| crystal | symmetry | system | theory | remark | relaxation volume in charge state -1 with the Fermi level at the valence band maximum [Å3] | defect relaxation volume in charge state -1 at E_F = E_CBM [Å3] | slope of defect formation energy vs. (001) biaxial tensile strain, charge state -1, Fermi level at VBM [meV/%] | strain coefficient of the formation energy for uniaxial stress along [100], tension positive, charge state q = -1, E_F = VBM [meV/%] |
|---|---|---|---|---|---|---|---|---|
| ordered Hf0.5Zr0.5O2 | Pc | defect pair of an O vacancy and Hf-site Sc, an ordered alloy, in its lowest form at each charge | DD-r²SCAN | not checked against measurements | -1.1 | -3.3 | 3 | 27 |